With SevenNet-0 (machine-learned potential), we obtain for the (110) facet of orthorhombic TiVGe₄ in F222 (8.6 Å thick film) a surface energy of 1.00 J/m2. With vdW-DF-C09, we obtain for monoclinic PtNiO₄ in C2/m (remark: doubtful: it includes the strain energy of another functional's geometry) a formation energy of -0.76 eV/atom. With PBE, we obtain for the (010) facet of monoclinic NiCu₅ in C2/m (7.5 Å thick film) a calculated band gap of 0.00 eV. Calculations on a two-dimensional structure of monoclinic WMoS₂Se₂ in Pm (2 monolayers) with PBE+D3(BJ) (remark: doubtful) yield a mean electron effective mass of 0.62 m_e.